DFT results

ordered Sc₀.₇₅In₀.₂₅N [P2₁/m], (010)-oriented surface, 8.1 Å thick film
functional: GGA-PBE
γ_surf: 2.3 J/m²

zinc-blende SZn, (110)-oriented surface, 7.6 Å thick film
functional: GGA-PBE
remark: doubtful: it includes the strain energy of another functional's geometry
γ_surf: 0.4 J/m²